Calculated properties

- famatinite-type Cu3AsSe4, Mn_Cu (site 1 of 2), substitution level 1/12: WC (remark: doubtful: it includes the strain energy of another functional's geometry) substitution energy E_sub -0.34 eV
- Ag3In [Cmmm], Zn substituting for Ag (site 2 of 2), under +0.5% of biaxial strain in the (110) plane, 1 in 24: optB88-vdW (remark: doubtful: it includes the strain energy of another functional's geometry) substitution energy E_sub 0.07 eV